First-principles data

Formula & Space group & System & Method & Calculated VBM–CBM gap [eV] \\
\hline
rhombohedral SrPbCl4 & R-3m & uniaxially strained by +1.5% along [11-20] & HSE06@PBE & 5.28 \\
rhombohedral Bi2RuFeO6 & R3 & +3% (0001) biaxial strain & TPSS & 0.00 \\
orthorhombic ordered Ga0.75Al0.25P0.5As0.5 & Amm2 & uniaxially strained by +2.4% along [010] & HSE06@PBE & 1.63 \\
rhombohedral Li4AgInGe2 & R-3m & - & LDA (VWN) & 0.00 \\